Calculated properties

wurtzite Al0.75Sc0.25N with O on 6.25% of the anion sites and compensating vacancies on 2.08% of the cation sites, (0001) film at -3% biaxial strain, one quasi-random Al35Sc12N45O3 cell, uniform polarization reversal through the layered hexagonal structure / r²SCAN+rVV10 / P_s = ΔP/2 along the c axis: 129.1 μC/cm2 / average anion displacement during polarization switching, measured against the cations: 1.232 angstrom / effective anion charge averaged over the switching path: -2.84 e